Simulation summary

Calculations on missing O atom with F added, near the boundary of amorphous HfO2 on amorphous SiO2 (depth in a-SiO2 = 5.5 Å, relative to interface 1) with r2SCAN (remark: one site in one model; a metastable level in HSE06; the same calculation in HSE06 missed its lab check) yield a (+1/0) charge transition level above the VBM of amorphous HfO2 of 3.68 eV and a (0/-1) charge transition level above the VBM of amorphous HfO2 of 2.94 eV.